DFT results

Formula; Space group; Case; Method; Remark; Work function [eV]
Ti₂Co₆B; Fm3̄m; (1 1 1) surface, 16.7 Å thick film; r2SCAN; doubtful; 5.25
YCo2BGe; I4mm; (100) surface, 3.7 Å film; HSE12; -; 3.95